DFT results

Within HSE, Cu3 In1 O6 Sc2 (C2/m, no. 12) is found to have a shear modulus (Hill average) of 45.02 GPa, a Young's modulus (Hill average) of 122.2 GPa, an energy of mixing from CuInO2 and CuScO2 in the R-3m structure of 18.07 meV/atom, a Poisson's ratio (Hill average) of 0.357, a longitudinal speed of sound in a polycrystal of 6.255 km/s and a transverse speed of sound in a polycrystal of 2.948 km/s.